{"compound": "hexagonal NaRbCsAs", "space_group": "P6_3mc", "system": "under an applied pressure of 4 GPa", "method": "LDA", "remark": "doubtful", "hole mass (harmonic mean over directions) [m_e]": 3.579}
{"compound": "Ga2Se2Te", "space_group": "I41md", "method": "PBEsol", "hole mass (harmonic mean over directions) [m_e]": 0.372}
{"compound": "rhombohedral BiInRb2Cl6", "space_group": "R3", "system": "with the lattice vectors of K2InBiCl6", "method": "r2SCAN", "hole mass (harmonic mean over directions) [m_e]": 0.283}
{"compound": "C16H22O8", "space_group": "P-1", "system": "at 1 GPa", "method": "rVV10", "remark": "doubtful: the cell isn't fully relaxed", "hole mass (harmonic mean over directions) [m_e]": 2.347}
{"compound": "CTe2", "space_group": "Pbcn", "system": "-0.8% biaxial strain in the (001) plane", "method": "r2SCAN+D3(BJ)", "hole mass (harmonic mean over directions) [m_e]": 0.370, "energy relative to the unstrained cell [meV/atom]": 0.200, "mean in-plane stress, positive in tension [GPa]": -0.116}
{"compound": "rhombohedral InBiS3", "space_group": "R3m", "method": "SCAN+rVV10", "hole mass (harmonic mean over directions) [m_e]": 0.724}
{"compound": "α-quartz GeO2", "space_group": "P3121", "system": "-0.75% uniaxial strain along [1-100]", "method": "r2SCAN", "remark": "doubtful", "hole mass (harmonic mean over directions) [m_e]": 7.327}
{"compound": "wolframite-type TaGaO4", "system": "-1% equibiaxial strain in (010)", "method": "PBEsol", "remark": "doubtful", "hole mass (harmonic mean over directions) [m_e]": 1.265}
{"compound": "SrO", "space_group": "Pm-3m", "method": "SCAN", "hole mass (harmonic mean over directions) [m_e]": 0.788}
{"compound": "ZrSn2PtS8", "space_group": "P3m1", "method": "AK13", "hole mass (harmonic mean over directions) [m_e]": 1.956}
{"compound": "monoclinic Ca4H6BrCl", "space_group": "C2/m", "system": "uniaxial strain ∥ [010]: -1.5%", "method": "MS0", "hole mass (harmonic mean over directions) [m_e]": 0.310}
{"compound": "orthorhombic MgGe2O5", "space_group": "Cmcm", "method": "PBEsol", "remark": "doubtful", "hole mass (harmonic mean over directions) [m_e]": 2.135}
{"compound": "orthorhombic HgPb2SSe2", "space_group": "Cmc2_1", "method": "r2SCAN", "remark": "doubtful", "hole mass (harmonic mean over directions) [m_e]": 0.396}
{"compound": "cubic PO2", "space_group": "Im-3", "method": "r2SCAN+D3(BJ)", "hole mass (harmonic mean over directions) [m_e]": 2.971, "median energy of the optical transitions [eV]": 8.455}
{"compound": "CaAl2S4", "space_group": "I422", "system": "+1.6% uniaxial strain along [100]", "method": "r2SCAN", "hole mass (harmonic mean over directions) [m_e]": 1.171, "energy relative to the unstrained cell [meV/atom]": 0.550, "uniaxial stress, positive in tension [GPa]": 0.554}
{"compound": "monoclinic WNiO4", "space_group": "P2/c", "system": "under an applied pressure of 4 GPa", "method": "PBEsol", "remark": "doubtful: the gap is so narrow that the bands may be inverted", "hole mass (harmonic mean over directions) [m_e]": 1.507}